DFT results

According to rev-vdW-DF2, the reaction PhEt* + O* → cyclo[C(CHCH3)CHCHCHCHCH]* + OH* on Ru(0001) (PhEt: ethylbenzene) (remark: not checked against measurements) has a ΔE_rxn (species adsorbed separately) of 0.12 eV.